First-principles data

We ran HSE06 on IrO<sub>12</sub>Sc<sub>6</sub> (space group R-3) and found that its calculated least direct gap is 2.13 eV.
We ran HSE06 on Ag<sub>4</sub>HgI<sub>6</sub> (space group Cc) and found that its calculated least direct gap is 1.81 eV.